First-principles data

Crystal & System & Functional & Remark & Ti 2p3/2 core-level shift with respect to the substrate line [eV] \\
\hline
clean TiN(100) & surface Ti atom (bonded to H and 5 N; 0.1 Å below the adsorbate-free surface's top heavy atom; one of 2 alike) beside intact adsorbed SiH4, adsorbate coverage of 0.86 per nm² & RPBE ΔSCF on r2SCAN+rVV10 geometries & its lab check passed, but had no case like this & 0.07 \\
chlorinated rutile TiO2(110), with 2.6 terminal Cl and 2.6 bridging Cl per nm² & surface Ti atom (bonded to 5 O and Cl; 2.5 Å below the surface's top heavy atom; one of 7 alike) & PBEsol ΔSCF on r2SCAN+rVV10 geometries & its lab check passed, but had no case like this; the substrate's Ti line converged slowly; less sure for a transition metal in a compound & -0.13 \\
clean C54-TiSi$_{2}$(001) & surface Ti atom (bonded to H and 8 Si, and to C and Al of the adsorbate; 0.1 Å above the adsorbate-free surface's top heavy atom) beside reacted AlMe2Cl (inserted into a surface bond), adsorbate coverage of 0.64 per nm² & PBEsol ΔSCF on r2SCAN+rVV10 geometries & its lab check passed, but had no case like this; the thin slab distorts; the surface is metastable, as it has a lower form; other products may be lower & 0.63 \\